Computed values

formula, method, result
"P for Si in plane 4 (site 1, with 4 Si as neighbours) at a contact of amorphous Ni0.50(Si,Ge)0.50 on Si0.5Ge0.5, sample 3", "r²SCAN (VASP, unrelaxed, k points: 4)", segregation energy from the bulk -0.52 eV; shift of the electron barrier -0.561 eV
arsenic replacing silicon at site 2 (surrounded by 1 Ti and 4 Si) in atomic plane 2 of sample 7 of an amorphous Ti0.50Si0.50 contact on silicon, "HSE06 (VASP, unrelaxed, k points: 2)", segregation energy from the bulk -0.65 eV; shift of the electron barrier -0.310 eV
"Sb-on-Si defect in atomic layer 4 (site 1, next to 4 Si atoms) of the Si/amorphous Ni0.50Si0.50 junction, sample 1", "r²SCAN (VASP, relaxed)", segregation energy from the bulk -0.37 eV; shift of the electron barrier -0.722 eV; volume added by the dopant 7.24 Å³
"Si0.5Ge0.5/amorphous Ti0.33(Si,Ge)0.67 interface (sample 3) with P in place of Si at site 1 of layer 3 (neighboring atoms: 1 Ge and 3 Si)", HSE06 with spin–orbit coupling, segregation energy from the bulk -0.85 eV; shift of the electron barrier -0.800 eV
"B-on-Si defect in atomic layer 5 (site 1, next to 4 Si atoms) of the Si/amorphous Ti0.50Si0.50 junction, sample 26", HSE06 with spin–orbit coupling, segregation energy from the bulk -0.86 eV; shift of the electron barrier 0.956 eV
substitutional Ga on Si site 5 (2 Ti and 3 Si neighbours) in plane 1 of the a-Ti0.50Si0.50/Si contact (wide sample 9), "r²SCAN (VASP, unrelaxed)", segregation energy from the bulk -1.04 eV; shift of the electron barrier 0.061 eV
"substitutional Sn on Si site 22, coordinated by 8 Ti and 2 Si, on the film side of the interface between Si and amorphous Ti0.50Si0.50 (wide sample 4)", "r²SCAN (VASP, relaxed, k points: 3, spin orbit: False)", segregation energy from the bulk 0.57 eV; shift of the electron barrier -0.007 eV; volume added by the dopant 5.34 Å³
"Al for Si in plane 5 (site 3, with 4 Si as neighbours) at a contact of amorphous Ti0.50Si0.50 on Si, wide sample 3", "r²SCAN (VASP, unrelaxed, k points: 3)", segregation energy from the bulk -0.69 eV; shift of the electron barrier 0.417 eV